Calculated properties

| Compound | Case | Functional | Bond length of the newly formed Br–Hf bond in the product state [Å] | Bond length of the newly formed B–O bond in the product state [Å] |
|---|---|---|---|---|
| unmodified (-111) face of monoclinic-phase HfO2 | ligand transfer O* + BBr3 → O-BBr2* + Br*, which hands Br to a top Hf atom (originally bonded to 6 O), surface unit cell of 1.31 nm² | r2SCAN+rVV10 | 3.07 | 1.32 |